First-principles data

We ran r2SCAN meta-GGA on a neutral H interstitial in Ca2Zn3InGa4 [P-4m2] (30-atom cell) and found that its greatest distance moved by any host atom is 0.185 Å.

We ran DFT (PBEsol) on the point defect O_{i}⁰ in uranium(IV) oxide [Fm-3m] (periodic cell with 24 atoms) and found that its greatest distance moved by any host atom is 0.128 Å.

When the point defect Te_{i}⁰ in CdHg2Te4Zn [P1] (periodic cell with 32 atoms) is calculated with r2SCAN meta-GGA, the greatest distance moved by any host atom is 1.383 Å.

We ran r2SCAN meta-GGA on a neutral Li interstitial in NaYO2 [C2/c] (32-atom cell) and found that its greatest distance moved by any host atom is 0.566 Å.

We ran r2SCAN meta-GGA on a neutral Cu interstitial in ScMnF5 [C2/c] (28-atom cell) and found that its greatest distance moved by any host atom is 1.406 Å.

When the point defect Se_{i}⁰ in Bi3Sb3Se2Te7 [P1] (periodic cell with 30 atoms) is calculated with r2SCAN+D3(BJ), the greatest distance moved by any host atom is 1.505 Å.

When a neutral Cs interstitial in Cs2ScCoBr6 [P-3m1] (30-atom cell) is calculated with r2SCAN meta-GGA, the greatest distance moved by any host atom is 1.149 Å.

We ran r2SCAN meta-GGA on the point defect B_{i}⁰ in AuIrV6 [Pm-3] (periodic cell with 32 atoms) and found that its greatest distance moved by any host atom is 0.464 Å.

When the point defect B_{i}⁰ in CRh3Sc [Pm-3m] (periodic cell with 35 atoms) is calculated with r2SCAN meta-GGA, the greatest distance moved by any host atom is 1.532 Å.

When the point defect V_{Fe}⁰ (site 2 of 3) in Fe4HfTa [P-3m1] (periodic cell with 36 atoms) is calculated with r2SCAN meta-GGA, the greatest distance moved by any host atom is 0.110 Å.

When the point defect O_{i}⁰ in CrNbPt6 [P4/mmm] (periodic cell with 32 atoms) is calculated with r2SCAN meta-GGA, the greatest distance moved by any host atom is 0.358 Å.

When the point defect Li_{i}⁰ in S4SiSr2 [Ama2] (periodic cell with 28 atoms) is calculated with HSE06 hybrid DFT, the greatest distance moved by any host atom is 0.811 Å.